DFT results

scalar-relativistic r²SCAN run on Si–La pair (neutral atoms, isolated), lowest-energy state found, classical scattering from the repulsive branch, Si incident on La at rest, as a function of laboratory energy (remark: not checked against measurements) finished: nuclear stopping cross-section εn at an incident energy of 120 eV = 153 eV Å², nuclear stopping cross-section εn at an incident energy of 361 eV = 263 eV Å², nuclear stopping cross-section εn at an incident energy of 1202 eV = 428 eV Å², nuclear stopping cross-section εn at an incident energy of 3607 eV = 613 eV Å²
scalar-relativistic r²SCAN run on Ti–La pair (neutral atoms, isolated), lowest-energy state found, classical scattering from the repulsive branch, Ti incident on La at rest, as a function of laboratory energy (remark: not checked against measurements) finished: nuclear stopping cross-section εn at an incident energy of 134 eV = 229 eV Å², nuclear stopping cross-section εn at an incident energy of 403 eV = 428 eV Å², nuclear stopping cross-section εn at an incident energy of 1345 eV = 750 eV Å², nuclear stopping cross-section εn at an incident energy of 4034 eV = 1170 eV Å²
scalar-relativistic r²SCAN run on K–Rb pair (neutral atoms, isolated), lowest-energy state found, classical scattering from the repulsive branch, Rb incident on K at rest, as a function of laboratory energy (remark: not checked against measurements) finished: nuclear stopping cross-section εn at an incident energy of 319 eV = 629 eV Å², nuclear stopping cross-section εn at an incident energy of 956 eV = 1060 eV Å², nuclear stopping cross-section εn at an incident energy of 3186 eV = 1670 eV Å², nuclear stopping cross-section εn at an incident energy of 9558 eV = 2410 eV Å²
scalar-relativistic r²SCAN run on an isolated pair of neutral Ta and Ir atoms, lowest electronic state found, classical scattering by the repulsive part of the potential, Ta striking Ir at rest, by laboratory energy (remark: not checked against measurements) finished: nuclear stopping cross-section εn at an incident energy of 194 eV = 489 eV Å², nuclear stopping cross-section εn at an incident energy of 582 eV = 1020 eV Å², nuclear stopping cross-section εn at an incident energy of 1941 eV = 2080 eV Å², nuclear stopping cross-section εn at an incident energy of 5824 eV = 3720 eV Å²
scalar-relativistic r²SCAN run on Mg–Hf pair (neutral atoms, isolated), lowest-energy state found, classical scattering from the repulsive branch, Mg incident on Hf at rest, as a function of laboratory energy (remark: not checked against measurements) finished: nuclear stopping cross-section εn at an incident energy of 114 eV = 91.4 eV Å², nuclear stopping cross-section εn at an incident energy of 341 eV = 159 eV Å², nuclear stopping cross-section εn at an incident energy of 1136 eV = 270 eV Å², nuclear stopping cross-section εn at an incident energy of 3409 eV = 407 eV Å²
scalar-relativistic r²SCAN run on Sr–Ir pair (neutral atoms, isolated), lowest-energy state found, classical scattering from the repulsive branch, Ir incident on Sr at rest, as a function of laboratory energy (remark: not checked against measurements) finished: nuclear stopping cross-section εn at an incident energy of 319 eV = 671 eV Å², nuclear stopping cross-section εn at an incident energy of 958 eV = 1350 eV Å², nuclear stopping cross-section εn at an incident energy of 3194 eV = 2620 eV Å², nuclear stopping cross-section εn at an incident energy of 9581 eV = 4340 eV Å²
scalar-relativistic r²SCAN run on He–Kr pair (neutral atoms, isolated), lowest-energy state found, classical scattering from the repulsive branch, He incident on Kr at rest, as a function of laboratory energy (remark: this method missed its lab check on noble gases' repulsion below 80 eV) finished: nuclear stopping cross-section εn at an incident energy of 105 eV = 15.0 eV Å², nuclear stopping cross-section εn at an incident energy of 314 eV = 20.9 eV Å², nuclear stopping cross-section εn at an incident energy of 1048 eV = 25.2 eV Å², nuclear stopping cross-section εn at an incident energy of 3143 eV = 26.5 eV Å²
scalar-relativistic r²SCAN run on Co–Ag pair (neutral atoms, isolated), lowest-energy state found, classical scattering from the repulsive branch, Co incident on Ag at rest, as a function of laboratory energy (remark: not checked against measurements) finished: nuclear stopping cross-section εn at an incident energy of 155 eV = 290 eV Å², nuclear stopping cross-section εn at an incident energy of 464 eV = 541 eV Å², nuclear stopping cross-section εn at an incident energy of 1546 eV = 992 eV Å², nuclear stopping cross-section εn at an incident energy of 4639 eV = 1620 eV Å²
scalar-relativistic r²SCAN run on Se–Bi pair (neutral atoms, isolated), lowest-energy state found, classical scattering from the repulsive branch, Bi incident on Se at rest, as a function of laboratory energy (remark: not checked against measurements) finished: nuclear stopping cross-section εn at an incident energy of 365 eV = 771 eV Å², nuclear stopping cross-section εn at an incident energy of 1094 eV = 1480 eV Å², nuclear stopping cross-section εn at an incident energy of 3646 eV = 2820 eV Å², nuclear stopping cross-section εn at an incident energy of 10939 eV = 4610 eV Å²
scalar-relativistic r²SCAN run on He–Se pair (neutral atoms, isolated), lowest-energy state found, classical scattering from the repulsive branch, He incident on Se at rest, as a function of laboratory energy (remark: not checked against measurements) finished: nuclear stopping cross-section εn at an incident energy of 105 eV = 13.2 eV Å², nuclear stopping cross-section εn at an incident energy of 315 eV = 19.6 eV Å², nuclear stopping cross-section εn at an incident energy of 1051 eV = 24.4 eV Å², nuclear stopping cross-section εn at an incident energy of 3152 eV = 26.4 eV Å²
scalar-relativistic r²SCAN run on Zr–Ba pair (neutral atoms, isolated), lowest-energy state found, classical scattering from the repulsive branch, Ba incident on Zr at rest, as a function of laboratory energy (remark: not checked against measurements) finished: nuclear stopping cross-section εn at an incident energy of 251 eV = 691 eV Å², nuclear stopping cross-section εn at an incident energy of 752 eV = 1300 eV Å², nuclear stopping cross-section εn at an incident energy of 2505 eV = 2330 eV Å², nuclear stopping cross-section εn at an incident energy of 7516 eV = 3740 eV Å²
scalar-relativistic r²SCAN run on Be–Ne pair (neutral atoms, isolated), lowest-energy state found, classical scattering from the repulsive branch, Ne incident on Be at rest, as a function of laboratory energy (remark: not checked against measurements) finished: nuclear stopping cross-section εn at an incident energy of 324 eV = 171 eV Å², nuclear stopping cross-section εn at an incident energy of 972 eV = 252 eV Å², nuclear stopping cross-section εn at an incident energy of 3239 eV = 275 eV Å², nuclear stopping cross-section εn at an incident energy of 9717 eV = 260 eV Å²
scalar-relativistic r²SCAN run on K–Re pair (neutral atoms, isolated), lowest-energy state found, classical scattering from the repulsive branch, K incident on Re at rest, as a function of laboratory energy (remark: not checked against measurements) finished: nuclear stopping cross-section εn at an incident energy of 121 eV = 147 eV Å², nuclear stopping cross-section εn at an incident energy of 363 eV = 275 eV Å², nuclear stopping cross-section εn at an incident energy of 1210 eV = 502 eV Å², nuclear stopping cross-section εn at an incident energy of 3630 eV = 783 eV Å²
scalar-relativistic r²SCAN run on Xe–Tl pair (neutral atoms, isolated), lowest-energy state found, classical scattering from the repulsive branch, Xe incident on Tl at rest, as a function of laboratory energy (remark: not checked against measurements) finished: nuclear stopping cross-section εn at an incident energy of 164 eV = 493 eV Å², nuclear stopping cross-section εn at an incident energy of 493 eV = 953 eV Å², nuclear stopping cross-section εn at an incident energy of 1642 eV = 1850 eV Å², nuclear stopping cross-section εn at an incident energy of 4927 eV = 3080 eV Å²
scalar-relativistic r²SCAN run on Co–Pb pair (neutral atoms, isolated), lowest-energy state found, classical scattering from the repulsive branch, Pb incident on Co at rest, as a function of laboratory energy (remark: not checked against measurements) finished: nuclear stopping cross-section εn at an incident energy of 452 eV = 737 eV Å², nuclear stopping cross-section εn at an incident energy of 1355 eV = 1410 eV Å², nuclear stopping cross-section εn at an incident energy of 4516 eV = 2610 eV Å², nuclear stopping cross-section εn at an incident energy of 13548 eV = 4350 eV Å²
scalar-relativistic r²SCAN run on Al–Cd pair (neutral atoms, isolated), lowest-energy state found, classical scattering from the repulsive branch, Cd incident on Al at rest, as a function of laboratory energy (remark: not checked against measurements) finished: nuclear stopping cross-section εn at an incident energy of 517 eV = 601 eV Å², nuclear stopping cross-section εn at an incident energy of 1550 eV = 1110 eV Å², nuclear stopping cross-section εn at an incident energy of 5166 eV = 1830 eV Å², nuclear stopping cross-section εn at an incident energy of 15499 eV = 2630 eV Å²
scalar-relativistic r²SCAN run on an isolated pair of neutral As and Sn atoms, lowest electronic state found, classical scattering by the repulsive part of the potential, Sn striking As at rest, by laboratory energy (remark: not checked against measurements) finished: nuclear stopping cross-section εn at an incident energy of 258 eV = 568 eV Å², nuclear stopping cross-section εn at an incident energy of 775 eV = 1100 eV Å², nuclear stopping cross-section εn at an incident energy of 2584 eV = 2060 eV Å², nuclear stopping cross-section εn at an incident energy of 7753 eV = 3220 eV Å²
scalar-relativistic r²SCAN run on F–Ne pair (neutral atoms, isolated), lowest-energy state found, classical scattering from the repulsive branch, Ne incident on F at rest, as a function of laboratory energy (remark: not checked against measurements) finished: nuclear stopping cross-section εn at an incident energy of 206 eV = 167 eV Å², nuclear stopping cross-section εn at an incident energy of 619 eV = 266 eV Å², nuclear stopping cross-section εn at an incident energy of 2062 eV = 394 eV Å², nuclear stopping cross-section εn at an incident energy of 6187 eV = 441 eV Å²
scalar-relativistic r²SCAN run on N–Co pair (neutral atoms, isolated), lowest-energy state found, classical scattering from the repulsive branch, Co incident on N at rest, as a function of laboratory energy (remark: not checked against measurements) finished: nuclear stopping cross-section εn at an incident energy of 521 eV = 296 eV Å², nuclear stopping cross-section εn at an incident energy of 1562 eV = 532 eV Å², nuclear stopping cross-section εn at an incident energy of 5207 eV = 887 eV Å², nuclear stopping cross-section εn at an incident energy of 15622 eV = 1120 eV Å²
scalar-relativistic r²SCAN run on Pd–Ba pair (neutral atoms, isolated), lowest-energy state found, classical scattering from the repulsive branch, Pd incident on Ba at rest, as a function of laboratory energy (remark: not checked against measurements) finished: nuclear stopping cross-section εn at an incident energy of 177 eV = 454 eV Å², nuclear stopping cross-section εn at an incident energy of 532 eV = 915 eV Å², nuclear stopping cross-section εn at an incident energy of 1775 eV = 1770 eV Å², nuclear stopping cross-section εn at an incident energy of 5325 eV = 2870 eV Å²
scalar-relativistic r²SCAN run on Hf–Ir pair (neutral atoms, isolated), lowest-energy state found, classical scattering from the repulsive branch, Hf incident on Ir at rest, as a function of laboratory energy (remark: not checked against measurements) finished: nuclear stopping cross-section εn at an incident energy of 193 eV = 482 eV Å², nuclear stopping cross-section εn at an incident energy of 579 eV = 1000 eV Å², nuclear stopping cross-section εn at an incident energy of 1929 eV = 2050 eV Å², nuclear stopping cross-section εn at an incident energy of 5786 eV = 3670 eV Å²
scalar-relativistic r²SCAN run on an isolated pair of neutral Ar and Sc atoms, lowest electronic state found, classical scattering by the repulsive part of the potential, Ar striking Sc at rest, by laboratory energy (remark: not checked against measurements) finished: nuclear stopping cross-section εn at an incident energy of 189 eV = 336 eV Å², nuclear stopping cross-section εn at an incident energy of 567 eV = 565 eV Å², nuclear stopping cross-section εn at an incident energy of 1889 eV = 883 eV Å², nuclear stopping cross-section εn at an incident energy of 5666 eV = 1170 eV Å²
scalar-relativistic r²SCAN run on an isolated pair of neutral Be and Zr atoms, lowest electronic state found, classical scattering by the repulsive part of the potential, Zr striking Be at rest, by laboratory energy (remark: not checked against measurements) finished: nuclear stopping cross-section εn at an incident energy of 1112 eV = 412 eV Å², nuclear stopping cross-section εn at an incident energy of 3337 eV = 658 eV Å², nuclear stopping cross-section εn at an incident energy of 11122 eV = 957 eV Å², nuclear stopping cross-section εn at an incident energy of 33367 eV = 1140 eV Å²
scalar-relativistic r²SCAN run on an isolated pair of neutral Ru and Cd atoms, lowest electronic state found, classical scattering by the repulsive part of the potential, Ru striking Cd at rest, by laboratory energy (remark: not checked against measurements) finished: nuclear stopping cross-section εn at an incident energy of 190 eV = 484 eV Å², nuclear stopping cross-section εn at an incident energy of 570 eV = 921 eV Å², nuclear stopping cross-section εn at an incident energy of 1899 eV = 1750 eV Å², nuclear stopping cross-section εn at an incident energy of 5697 eV = 2890 eV Å²
scalar-relativistic r²SCAN run on Cd–Bi pair (neutral atoms, isolated), lowest-energy state found, classical scattering from the repulsive branch, Cd incident on Bi at rest, as a function of laboratory energy (remark: not checked against measurements) finished: nuclear stopping cross-section εn at an incident energy of 154 eV = 412 eV Å², nuclear stopping cross-section εn at an incident energy of 461 eV = 820 eV Å², nuclear stopping cross-section εn at an incident energy of 1538 eV = 1580 eV Å², nuclear stopping cross-section εn at an incident energy of 4614 eV = 2660 eV Å²
scalar-relativistic r²SCAN run on He–Hf pair (neutral atoms, isolated), lowest-energy state found, classical scattering from the repulsive branch, He incident on Hf at rest, as a function of laboratory energy (remark: not checked against measurements) finished: nuclear stopping cross-section εn at an incident energy of 102 eV = 7.55 eV Å², nuclear stopping cross-section εn at an incident energy of 307 eV = 11.7 eV Å², nuclear stopping cross-section εn at an incident energy of 1022 eV = 16.7 eV Å², nuclear stopping cross-section εn at an incident energy of 3067 eV = 20.3 eV Å²
scalar-relativistic r²SCAN run on Sc–Fe pair (neutral atoms, isolated), lowest-energy state found, classical scattering from the repulsive branch, Fe incident on Sc at rest, as a function of laboratory energy (remark: not checked against measurements) finished: nuclear stopping cross-section εn at an incident energy of 224 eV = 313 eV Å², nuclear stopping cross-section εn at an incident energy of 673 eV = 590 eV Å², nuclear stopping cross-section εn at an incident energy of 2242 eV = 1090 eV Å², nuclear stopping cross-section εn at an incident energy of 6727 eV = 1610 eV Å²
scalar-relativistic r²SCAN run on Li–Ag pair (neutral atoms, isolated), lowest-energy state found, classical scattering from the repulsive branch, Li incident on Ag at rest, as a function of laboratory energy (remark: not checked against measurements) finished: nuclear stopping cross-section εn at an incident energy of 106 eV = 24.4 eV Å², nuclear stopping cross-section εn at an incident energy of 319 eV = 38.1 eV Å², nuclear stopping cross-section εn at an incident energy of 1064 eV = 55.1 eV Å², nuclear stopping cross-section εn at an incident energy of 3193 eV = 66.2 eV Å²
scalar-relativistic r²SCAN run on F–Cu pair (neutral atoms, isolated), lowest-energy state found, classical scattering from the repulsive branch, F incident on Cu at rest, as a function of laboratory energy (remark: not checked against measurements) finished: nuclear stopping cross-section εn at an incident energy of 130 eV = 106 eV Å², nuclear stopping cross-section εn at an incident energy of 390 eV = 183 eV Å², nuclear stopping cross-section εn at an incident energy of 1299 eV = 297 eV Å², nuclear stopping cross-section εn at an incident energy of 3897 eV = 411 eV Å²
scalar-relativistic r²SCAN run on an isolated pair of neutral Sc and Au atoms, lowest electronic state found, classical scattering by the repulsive part of the potential, Au striking Sc at rest, by laboratory energy (remark: not checked against measurements) finished: nuclear stopping cross-section εn at an incident energy of 538 eV = 705 eV Å², nuclear stopping cross-section εn at an incident energy of 1614 eV = 1350 eV Å², nuclear stopping cross-section εn at an incident energy of 5381 eV = 2530 eV Å², nuclear stopping cross-section εn at an incident energy of 16144 eV = 4050 eV Å²
scalar-relativistic r²SCAN run on Co–Mo pair (neutral atoms, isolated), lowest-energy state found, classical scattering from the repulsive branch, Co incident on Mo at rest, as a function of laboratory energy (remark: not checked against measurements) finished: nuclear stopping cross-section εn at an incident energy of 161 eV = 273 eV Å², nuclear stopping cross-section εn at an incident energy of 484 eV = 535 eV Å², nuclear stopping cross-section εn at an incident energy of 1614 eV = 1030 eV Å², nuclear stopping cross-section εn at an incident energy of 4843 eV = 1660 eV Å²
scalar-relativistic r²SCAN run on Ar–La pair (neutral atoms, isolated), lowest-energy state found, classical scattering from the repulsive branch, La incident on Ar at rest, as a function of laboratory energy (remark: not checked against measurements) finished: nuclear stopping cross-section εn at an incident energy of 448 eV = 765 eV Å², nuclear stopping cross-section εn at an incident energy of 1343 eV = 1350 eV Å², nuclear stopping cross-section εn at an incident energy of 4477 eV = 2220 eV Å², nuclear stopping cross-section εn at an incident energy of 13431 eV = 3270 eV Å²